First-principles data

hexagonal InBGe (P6$_3$/mmc) / PET-OMAD-S (machine-learned potential) / volume per atom 18.6 Å^3/atom